Simulation summary

Compound	Space group	Case	Functional	Remark	Result
ionization of [Au(HSO4)(H2O)3]²⁺ in water to H⁺ and the conjugate base [Au(SO4)(H2O)3]⁺	-	ligand, in any protonation state: sulfate	r2SCAN-D4/SMD//B3LYP-D4 with 12 explicit outer waters	the same calculation in ωB97M-V/SMD missed its lab check; the method's mean absolute error on like measurements is 2.6 log units	acid ionization constant (pK_a) at 25 °C -9.0
O vacancy with added S near the amorphous Al2O3/amorphous In3GaZn2O8 interface	-	z = 0.4 Å into amorphous Al2O3, with z = 0 at interface 1	HISS	one site in one model; a metastable level in HSE06; the passivant doesn't stay bonded at the defect; includes a wider rearrangement of the stack; its depth differs with its charge; the same calculation in HSE06 missed its lab check	defect level (+6/+5) above EV of a-In3GaZn2O8 1.99 eV; defect level (+5/+4) above EV of a-In3GaZn2O8 1.34 eV
Mg on Ga's site with added H near the interface of amorphous SiO2 on amorphous InGaZnO4	-	2.7 Å into the amorphous InGaZnO4 from interface 1	HSE	one site in one model; not checked against measurements	energy change on passivation, atoms exchanged with H2 molecules, Fermi level at midgap of amorphous InGaZnO4 (negative if exothermic) -2.43 eV
hydroxylated monoclinic ZrO2(-111), with 4.5 bridging OH per nm²	-	C atom (bonded to 3 H and N; the lower in binding energy of 2 such) of intact adsorbed 1,3-dimethylimidazol-2-ylidene, coverage 0.75 per nm²	r2SCAN ΔSCF on r2SCAN+rVV10 geometries	its lab check passed, but had no case like this; a bond of the surface opens	BE(C 1s) relative to E_vac of the surface prior to adsorption (single-line experimental calibration) 290.91 eV
wurtzite AlN with Mg on 8.33% of the cation sites and Ti on 8.33% of the cation sites	-	(0001) film at -1% biaxial strain, one quasi-random Al40Mg4Ti4N48 cell, uniform polarization reversal through the layered hexagonal structure	HSE06 on r2SCAN+rVV10 geometries	-	calculated band-gap energy (at the transition state) 2.24 eV
bixbyite In2O3	Ia-3, #206	Al substituting for In (Al(In)), defect charge 0, S6 point symmetry	HSE06 at r2SCAN's lattice	-	average Al–O bond length over 6 bonds to the defect Al 1.991 Å
Ge	Fd-3m, #227	Ni dopant on the Ge lattice site at the Shockley partial with 90° between its line and Burgers vector, Burgers vector 1/6⟨112⟩, line along ⟨110⟩, glide plane (111), core structure: glide set, with the single-period reconstruction, one defect per 16.1 Å of line	r²SCAN	-	nearest-neighbour distance of Ni in the bulk, charge state -1 2.30 Å; q_Löwdin(Ni), bulk, defect charge -1 0.66 e; Hirshfeld μ(Ni), bulk site, charge state -1 1.02 μB
a-InGaZnO4 obtained at a quenching rate of 3 K ps⁻¹	-	In atom (bonded to 5 O; 3.70 Å from the defect) at an O vacancy holding one H (charge +1; as H on metal; the missing O was bonded to 2 In and 2 Zn; nearest metals Zn at 1.9 Å, In at 2.0 Å, Zn at 2.3 Å, In at 2.4 Å and Ga at 3.4 Å)	LAK on r2SCAN geometries	such values missed their lab check, which had only other elements; a learned potential made the glass	indium-115 quadrupolar coupling C_Q -253 MHz
amorphous InGaZnO_x (In/Ga/Zn molar ratio 3/1/1)	-	O atom (bonded to 3 In and 1 Zn; 3.51 Å from the defect) at interstitial H (charge -1; as a hydroxyl; nearest metals Ga at 2.4 Å, In at 2.5 Å, In at 2.6 Å, Ga at 2.9 Å and In at 3.1 Å)	HSE06 on r2SCAN geometries	such values missed their lab check; a learned potential made the glass; it may ionize in a larger cell; metals trap two of the electrons, and in HSE06 such forms are almost never as stable as charge +1; includes a lasting rearrangement of the glass	oxygen-17 quadrupolar coupling C_Q 3.05 MHz
OH-terminated amorphous Al2O3 (7.2 OH nm⁻²)	-	C atom (bonded to N and 3 C; C-N 1.46 Å, C-C 1.53 to 1.54 Å) of intact adsorbed Mo(NtBu)2(NMe2)2, adsorbed at a surface density of 0.45 × 10¹⁴ per cm²	HSE06 ΔSCF on r2SCAN+rVV10 geometries	not checked against measurements; one small patch, and a learned potential made the glass; the surface is metastable, as it has a lower form; at best metastable, as a reacted form is lower; a bond of the surface opens	core-level C 1s binding-energy shift (relative to C bonded to N and 3 C in gaseous Mo(NtBu)2(NMe2)2) 0.35 eV
surface reaction TiF4(ads) + SiI3(ads) → TiF3(ads) + SiFI3(ads) on Si/Ti-terminated Ti5Si3(0001)	-	-	RPBE//rev-vdW-DF2	the program warned about an electronic state	Ea relative to separately adsorbed reactants 1.62 eV
hydroxylated α-cristobalite SiO2(101) (single silanols, 4.9 OH/nm²)	-	reaction O-AlMe(OiPr)* + NH3 → O-AlMe(NH2)* + iPrOH (co-reactant's ligand exchange; following O-H* + AlMe2(OiPr) → O-AlMe(OiPr)* + CH4; the grafted Al is bonded to one O and one OH of the surface), in-plane supercell area of 1.63 nm²	r2SCAN+rVV10	-	zero-point vibrational energy (ZPVE) correction to the barrier from the adsorbed state -0.10 eV; ΔE_ZPE of the TS, referenced to infinitely separated reactants -0.01 eV
β-phase Si3N4(0001) at coverages of 6.0 NH2 nm⁻² and 6.0 NH nm⁻²	-	reaction N-H* + BEt3 → N-BEt2* + C2H6 (first ligand exchange), in-plane supercell area of 1.50 nm²	r2SCAN+rVV10	-	length of the newly formed B–N bond in the product 1.41 Å
freestanding anatase (I41/amd) TiO2 (101) slab with 6 cation layers	-	1 Hf_Ti in a bare 2×1 cell of 39 Å², dopants in the first subsurface cation layer	r2SCAN on r2SCAN+rVV10 geometries	the same calculation in r2SCAN+rVV10 missed its lab check	segregation energy from the film's middle (negative if favorable) -0.043 eV per Hf
Si-terminated C54-TiSi2(111) with one Ti atom 1.0 Å below the surface replaced by Sc	-	axes chosen so that a < b < c	BEEF-vdW on rescaled rev-vdW-DF2 geometries	the same calculation in rev-vdW-DF2 missed its lab check on pure metals; the clean surface is partly reconstructed	energy to replace one titanium atom with scandium using the elemental solids as reservoirs 0.12 eV; seg. energy (ref. like site at depth 4.7 Å, negative favors this site) -0.60 eV
Mo(C6H6)2_ads → Mo(C6H6)_ads + C6H6_ads on Mo2N(001) (β phase, Mo/N surface termination)	-	-	r2SCAN+rVV10//rev-vdW-DF2	the same calculation in rev-vdW-DF2 missed its lab check; an adsorbed state has a lower form, perhaps behind a barrier; the path may rise further; a lower path, on which other bonds change too, may exist; only an estimate, as no saddle converged	barrier height from the adsorbed reactant to the transition state 1.27 eV
H-terminated Si(001)-(2×1) under +3.0% in-plane strain	-	neutral Pb atom on Si's site, A = 2.51 nm² per surface cell	RPBE//r2SCAN+rVV10	r2SCAN+rVV10 missed its lab check	segregation energy to the first (top) atomic layer from the 9th (negative = energetically favored) -0.06 eV; segregation energy from layer 9 to layer 2, negative if favorable -0.27 eV; E_seg, 9th → 3rd layer, between dimer rows (negative if favorable) -0.39 eV; E_seg(9→3), site below a dimer row, negative = favourable 0.16 eV; E(layer 4, between dimer rows) − E(layer 9) -0.26 eV; ΔE_seg (L9 → L4, sub-dimer-row site), <0 favourable 0.21 eV
Sn on Zn's site with added H near the interface of amorphous Al2O3 on ZnO(11-20)	-	2.3 Å into the ZnO from interface 1	r²SCAN	one site in one model; a metastable level in HSE06; the same calculation in HSE06 missed its lab check	ε(+2/+1) − E_VBM, ZnO 0.83 eV
ZrC	Fm-3m	Zr migration by the vacancy mechanism, self-diffusion	optB86b-vdW on r2SCAN geometries	not checked against measurements; a lower resting form isn't counted; activation energies built on it missed their lab check	Em (3D) 4.54 eV
gaseous c-C4F6	-	name: hexafluorocyclobutene	G0W0@ωB97X-D3(BJ)//ωB97X-D3(BJ)	not checked against measurements	IE of occupied level 19, numbered from the top with degenerate levels merged 40.1 eV
reaction RuO(EtCp)* → Ru(EtCp)* + O* on Ru(10-15) precovered with 11.8 O per nm²	-	in-plane cell area 1.35 nm²	harmonic transition-state theory on rev-vdW-DF2	this method missed its lab check on clean surfaces' barriers; the layer rearranges into a higher form than its reference, and a lower one may exist; the search may have missed a lower arrangement of the layer; may be too fast, as any rise to the separated fragments isn't counted	log10 of the forward rate coefficient in s⁻¹ at 200 °C 2.4; log10 of the forward rate coefficient in s⁻¹ at 300 °C 4.2; log10 of the forward rate coefficient in s⁻¹ at 400 °C 5.5
a free-standing (100) film of 6 cation layers cut from polar orthorhombic (Pca21) Hf0.5Zr0.5O2	-	polar axis c, Hf and Zr in alternate planes, 1×2 cell, bare, doped with 2 Sc for Hf and 1 O vacancy per 51 Å² cell, dopants in the middle layers	r2SCAN+rVV10	not checked against measurements; the doped film is only metastable	average ECN of Sc 5.85; average Sc bond length 2.104 Å; average Bader charge of Sc 2.10 e; nearest-neighbor Sc–Sc distance 4.87 Å; shortest Sc–vacancy distance d(Sc–V_O) 2.23 Å; bond-vector change averaged over bonds far from the dopants 0.13 Å
gaseous Pt(MeCp)Me3	-	name: trimethyl(methylcyclopentadienyl)platinum	G0W0@ωB97X-D3(BJ)//ωB97X-D3(BJ)	not checked against measurements	IE of occupied level 13, numbered from the top with degenerate levels merged 14.9 eV; IE of occupied level 14, numbered from the top with degenerate levels merged 17.0 eV; IE of occupied level 15, numbered from the top with degenerate levels merged 17.9 eV; IE of occupied level 16, numbered from the top with degenerate levels merged 18.3 eV; IE of occupied level 17, numbered from the top with degenerate levels merged 21.1 eV; IE of occupied level 18, numbered from the top with degenerate levels merged 21.7 eV
AlN (P63mc) with Bi on 2.78% of the N sites (1.3×10²¹ cm⁻³)	-	periodic array of neutral dopants, at the undoped r2SCAN lattice, no spin-orbit coupling	TASK on r2SCAN geometries	not checked against measurements	ΔEV on doping (host-core aligned) -0.168 eV; unfolded spectral weight of the valence band maximum 85 %; percentage contribution of bismuth to the valence band maximum (VBM) 1.2 %; host-core-aligned shift of the conduction band minimum (CBM) with doping -0.150 eV; Bloch character retained by the conduction band edge 82 %; proportion of the CBM wavefunction residing on Bi 0.8 %
As2Se3	C2/m	B on Se's site, on the 4i site with 3 As neighbours at a mean 2.64 Å, with the pure elements as reservoirs	rev-vdW-DF2 with HSE06 band edges	a lower state may be missing; not checked against measurements	defect formation energy with EF halfway between the VBM and CBM 1.96 eV; thermodynamically stable charge state at EF = E_VBM + Eg/2 1 e
Ge on Si's site near the interface of HfO2/SiO2 on Si(001)	-	0.7 Å into the amorphous SiO2 from interface 2, the first interface of SiO2 with HfO2, at a site bonded to 4 O	HSE	one site in one model; includes a wider rearrangement of the stack; not converged with the cell's size; this method missed its lab check; includes rebonding	mass-weighted displacement ΔQ between charge states 0 and -2 18.2 amu^½ Å
YAl3N4	Cm, #8	K substituting for Y (K(Y)), chemically ordered alloy	DD-RSH-CAM	this charge state isn't settled	shortest K–N bond length, q = -1 2.27 Å; K dopant offset from the lattice site at q = -1 0.20 Å; shortest K–N bond length, q = -2 2.34 Å; K dopant offset from the lattice site at q = -2 0.09 Å
amorphous InGaZnO_x (In/Ga/Zn molar ratio 3/1/2)	-	In atom (bonded to 5 O; 3.27 Å from the defect) at an O vacancy (charge +2; the missing O was bonded to 1 In, 1 Ga and 1 Zn; nearest metals Zn at 1.8 Å, Ga at 2.0 Å, In at 2.6 Å, In at 3.3 Å and In at 3.4 Å)	LAK on r2SCAN geometries	such values missed their lab check, which had only other elements; a learned potential made the glass; the structure isn't a minimum in HSE06	indium-115 quadrupolar coupling C_Q 104 MHz
ordered Hf0.5Zr0.5O2	Pc, #7	Au substituting for Hf (Au(Hf)), polar orthorhombic phase, Hf and Zr in alternate (001) planes, charge -2, spin 1/2, about C1 symmetry, nucleus: Hf with 7 O at 2.05 to 2.26 Å, 3.68 Å from the atom with the most spin	HSE	hardly checked against measurements for such a metal; the isotropic part lacks core polarization	¹⁷⁷Hf A-tensor eigenvalue of smallest magnitude 0.92 MHz; intermediate-magnitude principal value of the ¹⁷⁷Hf hyperfine tensor 1.30 MHz; largest-magnitude principal value of the ¹⁷⁷Hf hyperfine tensor 2.69 MHz
gas-phase ligand-exchange reaction Mo(CH3)3Cl2 + Al(CH3)3 → Mo(CH3)4Cl + Al(CH3)2Cl	-	-	PBE0-D3(BJ)//ωB97X-D3(BJ)	not checked against measurements	reaction enthalpy ΔHr (298 K) -26.5 kJ mol⁻¹
non-crystalline In-Zn oxide of metal composition In:Zn = 1:1	-	In atom (with a share of the trapped electrons; neighbours O at 2.23, 2.27, 2.29 and 2.31 Å; nearest metal Zn at 2.93 Å; 1.93 Å from the defect) at an O vacancy with one H 2.3 Å away (charge -1; as H on metal; the missing O was bonded to 1 In and 3 Zn; the metals nearest to the vacant site are In at 1.9 Å, Zn at 2.0 Å, Zn at 2.2 Å, Zn at 2.2 Å and In at 3.0 Å)	HSE06 ΔSCF on r2SCAN geometries	not checked against measurements; a learned potential made the glass; it may ionize in a larger cell; metals trap two of the electrons, and in HSE06 such forms are almost never as stable as charge +1; without the cell's charged background, about 0.2 eV higher per unit of positive charge	indium 3d core-level binding energy minus its mean value in the film without defects -0.64 eV
ZnS(110) (B3 structure) with a partially dissociated H2S layer (1:1 with surface Zn, one-third present as SH + H)	-	band of the rock of CH3 bonded to Si (the highest in wavenumber of 3 such; 3 modes per cell) at the reacting site after the step S-H* + SiMe3(NMe2) → S-SiMe3* + HNMe2, in-plane cell area of 1.2 nm²	GGA-PBEsol	not checked against measurements; the product may have lower forms; rough, from few k-points	absolute IR intensity A per cell (E ∥ surface, both directions summed) 360 km/mol